Calculated properties

isotropic Eliashberg theory in r2SCAN run on Sc₃ZrN₃ (Cm, #8), spin-orbit: if heavy finished: isotropic Eliashberg Tc (r2SCAN, SOC-corrected where applicable) = 2.5 K